According to transition-state theory on r²SCAN+rVV10 (no better than guessing on published processes), the initial uptake of tricarbonyl(1,3-cyclohexadiene)ruthenium after the inhibitor butanal (100 Pa; a full layer wherever it stays) on clean (100) face of TiN versus amorphous Si3N4 carrying 4.3 NH2 and 4.3 NH groups per square nanometer (precursor partial pressure 10 Pa) (remark: this method missed its lab check on sticking probabilities; first steps on ideal surfaces, not a film's selectivity; one patch of a glass that a learned potential made; the slab has a lower form; this approach missed its lab check on selectivity; uptake on TiN(100) may be too low) has a decades of uptake selectivity, TiN(100) over Si3N4, at 150 °C of -42.2, a decades of uptake selectivity, TiN(100) over Si3N4, at 250 °C of -34.5 and a decades of uptake selectivity, TiN(100) over Si3N4, at 350 °C of -29.3.